DFT results

According to r²SCAN on PBEsol geometries, randomly distributed substitutional Co on Si sites in cobalt disilicide (CoSi2) [Fm-3m] (defect site fraction 5.8/100 overall, 9% on Si sites, spin-polarized with FM initial guess) (remark: this functional tends to overestimate metals' moments) has a Fermi-level DOS per atom of 0.37 states/(eV atom).
At the r²SCAN on PBEsol geometries level, randomly distributed substitutional Ar on Ru sites in ruthenium aluminide (RuAl) [Pm-3m] (6% of Ru sites, equivalent to 2.8 per 100 total lattice sites) shows a Fermi-level DOS per atom of 0.70 states/(eV atom).